Calculated properties

At the r2SCAN level, amorphous Zr–Si–N (51 at.% Zr, 29 at.% Si and 20 at.% N) (remark: a learned potential made the glass; this method failed its lab check) shows a thermal conductivity at 600 K of 6.44 W m-1 K-1.
At the r2SCAN level, amorphous Zr–Ta (63 at.% Zr and 37 at.% Ta) (remark: a learned potential made the glass; some cells are partly ordered; this method failed its lab check) shows a thermal conductivity at 600 K of 11.7 W m-1 K-1.
At the r2SCAN level, amorphous Ni–B–P (48 at.% Ni, 29 at.% B and 23 at.% P) (remark: a learned potential made the glass; this method failed its lab check) shows a thermal conductivity at 600 K of 7.87 W m-1 K-1.
According to r2SCAN, amorphous Ni–W–Zr (67 at.% Ni, 17 at.% W and 16 at.% Zr) (remark: a learned potential made the glass; some cells are partly ordered; this method failed its lab check) has a thermal conductivity at 600 K of 10.2 W m-1 K-1.
According to r2SCAN, amorphous Ni–W (57 at.% Ni and 43 at.% W) (remark: a learned potential made the glass; some cells are partly ordered; this method failed its lab check) has a thermal conductivity at 100 K of 2.26 W m-1 K-1, a thermal conductivity at 150 K of 3.23 W m-1 K-1, a thermal conductivity at 200 K of 4.16 W m-1 K-1, a thermal conductivity at 250 K of 5.08 W m-1 K-1, a thermal conductivity at 400 K of 7.85 W m-1 K-1 and a thermal conductivity at 500 K of 9.72 W m-1 K-1.
According to r2SCAN, amorphous Mo–Y–Ti (60 at.% Mo, 24 at.% Y and 16 at.% Ti) (remark: a learned potential made the glass; this method failed its lab check) has a thermal conductivity at 100 K of 2.10 W m-1 K-1, a thermal conductivity at 150 K of 2.97 W m-1 K-1, a thermal conductivity at 200 K of 3.81 W m-1 K-1, a thermal conductivity at 250 K of 4.65 W m-1 K-1, a thermal conductivity at 400 K of 7.16 W m-1 K-1 and a thermal conductivity at 500 K of 8.86 W m-1 K-1.
According to r2SCAN, amorphous Ni–Au–P (61 at.% Ni, 22 at.% Au and 17 at.% P) (remark: a learned potential made the glass; the alloy has partly unmixed; this method failed its lab check) has a thermal conductivity at 100 K of 2.64 W m-1 K-1, a thermal conductivity at 150 K of 3.79 W m-1 K-1, a thermal conductivity at 200 K of 4.90 W m-1 K-1, a thermal conductivity at 250 K of 5.97 W m-1 K-1, a thermal conductivity at 400 K of 9.10 W m-1 K-1 and a thermal conductivity at 500 K of 11.2 W m-1 K-1.
According to r2SCAN, amorphous Ta71N29 (remark: a learned potential made the glass; some cells are partly ordered; this method failed its lab check) has a thermal conductivity at 100 K of 1.54 W m-1 K-1, a thermal conductivity at 150 K of 2.16 W m-1 K-1, a thermal conductivity at 200 K of 2.77 W m-1 K-1, a thermal conductivity at 250 K of 3.37 W m-1 K-1, a thermal conductivity at 400 K of 5.21 W m-1 K-1 and a thermal conductivity at 500 K of 6.45 W m-1 K-1.
According to r2SCAN, amorphous Mo–Ta–Ni (59 at.% Mo, 29 at.% Ta and 12 at.% Ni) (remark: a learned potential made the glass; some cells are partly ordered; this method failed its lab check) has a thermal conductivity at 100 K of 2.54 W m-1 K-1, a thermal conductivity at 150 K of 3.65 W m-1 K-1, a thermal conductivity at 200 K of 4.72 W m-1 K-1, a thermal conductivity at 250 K of 5.76 W m-1 K-1, a thermal conductivity at 400 K of 8.89 W m-1 K-1 and a thermal conductivity at 500 K of 11.0 W m-1 K-1.
At the r2SCAN level, amorphous WSiB (atomic ratio W:Si:B = 50:10:40) (remark: a learned potential made the glass; this method failed its lab check) shows a thermal conductivity at 100 K of 1.71 W m-1 K-1, a thermal conductivity at 150 K of 2.43 W m-1 K-1, a thermal conductivity at 200 K of 3.12 W m-1 K-1, a thermal conductivity at 250 K of 3.81 W m-1 K-1, a thermal conductivity at 400 K of 5.88 W m-1 K-1 and a thermal conductivity at 500 K of 7.27 W m-1 K-1.
At the r2SCAN level, amorphous W–B (63 at.% W and 37 at.% B) (remark: a learned potential made the glass; this method failed its lab check) shows a thermal conductivity at 600 K of 9.76 W m-1 K-1.
According to r2SCAN, amorphous Zr–Al (73 at.% Zr and 27 at.% Al) (remark: a learned potential made the glass; this method failed its lab check) has a thermal conductivity at 100 K of 1.83 W m-1 K-1, a thermal conductivity at 150 K of 2.58 W m-1 K-1, a thermal conductivity at 200 K of 3.29 W m-1 K-1, a thermal conductivity at 250 K of 4.00 W m-1 K-1, a thermal conductivity at 400 K of 6.15 W m-1 K-1 and a thermal conductivity at 500 K of 7.61 W m-1 K-1.
According to r2SCAN, amorphous W–Ni–Nb–Mo (62 at.% W, 14 at.% Ni, 13 at.% Nb and 11 at.% Mo) (remark: a learned potential made the glass; some cells are partly ordered; this method failed its lab check) has a thermal conductivity at 100 K of 2.39 W m-1 K-1, a thermal conductivity at 150 K of 3.39 W m-1 K-1, a thermal conductivity at 200 K of 4.36 W m-1 K-1, a thermal conductivity at 250 K of 5.31 W m-1 K-1, a thermal conductivity at 400 K of 8.15 W m-1 K-1 and a thermal conductivity at 500 K of 10.1 W m-1 K-1.
At the r2SCAN level, amorphous Ni–Nb–Mo (60 at.% Ni, 31 at.% Nb and 9 at.% Mo) (remark: a learned potential made the glass; this method failed its lab check) shows a thermal conductivity at 600 K of 11.4 W m-1 K-1.
At the r2SCAN level, amorphous Ta–Cu (62 at.% Ta and 38 at.% Cu) (remark: a learned potential made the glass; some cells are partly ordered; this method failed its lab check) shows a thermal conductivity at 600 K of 10.1 W m-1 K-1.
According to r2SCAN, amorphous Ti–Al–C (40 at.% Ti, 35 at.% Al and 25 at.% C) (remark: a learned potential made the glass; this method failed its lab check) has a thermal conductivity at 100 K of 1.62 W m-1 K-1, a thermal conductivity at 150 K of 2.33 W m-1 K-1, a thermal conductivity at 200 K of 2.97 W m-1 K-1, a thermal conductivity at 250 K of 3.58 W m-1 K-1, a thermal conductivity at 400 K of 5.31 W m-1 K-1 and a thermal conductivity at 500 K of 6.45 W m-1 K-1.
At the r2SCAN level, amorphous CuZr (atomic ratio Cu:Zr = 75:25) (remark: a learned potential made the glass; some cells are partly ordered; this method failed its lab check) shows a thermal conductivity at 600 K of 10.1 W m-1 K-1.
According to r2SCAN, amorphous Cu–Y–Al–Si (56 at.% Cu, 21 at.% Y, 8 at.% Al and 15 at.% Si) (remark: a learned potential made the glass; this method failed its lab check) has a thermal conductivity at 100 K of 1.74 W m-1 K-1, a thermal conductivity at 150 K of 2.46 W m-1 K-1, a thermal conductivity at 200 K of 3.16 W m-1 K-1, a thermal conductivity at 250 K of 3.86 W m-1 K-1, a thermal conductivity at 400 K of 5.96 W m-1 K-1 and a thermal conductivity at 500 K of 7.37 W m-1 K-1.
At the r2SCAN level, amorphous Mo–W–B–N (44 at.% Mo, 6 at.% W, 40 at.% B and 10 at.% N) (remark: a learned potential made the glass; this method failed its lab check) shows a thermal conductivity at 600 K of 9.51 W m-1 K-1.
According to r2SCAN, amorphous Mg–Ni–Al (60 at.% Mg, 21 at.% Ni and 19 at.% Al) (remark: a learned potential made the glass; this method failed its lab check) has a thermal conductivity at 600 K of 16.8 W m-1 K-1.
At the r2SCAN level, amorphous Ti55La27Nb18 (remark: a learned potential made the glass; the alloy has partly unmixed; this method failed its lab check) shows a thermal conductivity at 600 K of 10.3 W m-1 K-1.
At the r2SCAN level, amorphous W–Y (69 at.% W and 31 at.% Y) (remark: a learned potential made the glass; this method failed its lab check) shows a thermal conductivity at 600 K of 9.10 W m-1 K-1.
At the r2SCAN level, amorphous Zr–P (77 at.% Zr and 23 at.% P) (remark: a learned potential made the glass; this method failed its lab check) shows a thermal conductivity at 600 K of 8.54 W m-1 K-1.
According to r2SCAN, amorphous Ta65N35 (remark: a learned potential made the glass; some cells are partly ordered; this method failed its lab check) has a thermal conductivity at 600 K of 6.79 W m-1 K-1.
According to r2SCAN, amorphous Ni67Si33 (remark: a learned potential made the glass; this method failed its lab check) has a thermal conductivity at 600 K of 11.6 W m-1 K-1.
At the r2SCAN level, amorphous W–Mo (64 at.% W and 36 at.% Mo) (remark: a learned potential made the glass; some cells are partly ordered; this method failed its lab check) shows a thermal conductivity at 100 K of 2.50 W m-1 K-1, a thermal conductivity at 150 K of 3.57 W m-1 K-1, a thermal conductivity at 200 K of 4.62 W m-1 K-1, a thermal conductivity at 250 K of 5.66 W m-1 K-1, a thermal conductivity at 400 K of 8.83 W m-1 K-1 and a thermal conductivity at 500 K of 11.0 W m-1 K-1.
According to r2SCAN, amorphous Cu58Mo42 (remark: a learned potential made the glass; the alloy has partly unmixed; some cells are partly ordered; this method failed its lab check) has a thermal conductivity at 100 K of 2.62 W m-1 K-1, a thermal conductivity at 150 K of 3.73 W m-1 K-1, a thermal conductivity at 200 K of 4.78 W m-1 K-1, a thermal conductivity at 250 K of 5.80 W m-1 K-1, a thermal conductivity at 400 K of 8.81 W m-1 K-1 and a thermal conductivity at 500 K of 10.8 W m-1 K-1.
At the r2SCAN level, amorphous Zr51Ca28Ti16P5 (remark: a learned potential made the glass; the alloy has partly unmixed; this method failed its lab check) shows a thermal conductivity at 600 K of 7.76 W m-1 K-1.
At the r2SCAN level, amorphous Zr–Si (79 at.% Zr and 21 at.% Si) (remark: a learned potential made the glass; this method failed its lab check) shows a thermal conductivity at 600 K of 8.91 W m-1 K-1.
At the r2SCAN level, amorphous Cu–Y (57 at.% Cu and 43 at.% Y) (remark: a learned potential made the glass; this method failed its lab check) shows a thermal conductivity at 600 K of 9.72 W m-1 K-1.
At the r2SCAN level, amorphous Zr–Cu–Ta–P (32 at.% Zr, 31 at.% Cu, 19 at.% Ta and 18 at.% P) (remark: a learned potential made the glass; this method failed its lab check) shows a thermal conductivity at 600 K of 7.92 W m-1 K-1.
At the r2SCAN level, amorphous W–Ti–Al (63 at.% W, 19 at.% Ti and 18 at.% Al) (remark: a learned potential made the glass; some cells are partly ordered; this method failed its lab check) shows a thermal conductivity at 600 K of 9.51 W m-1 K-1.